First-principles data

In3GaSe3S, 2D slab; DFT (PBEsol); calculated lowest direct bandgap 1.547 eV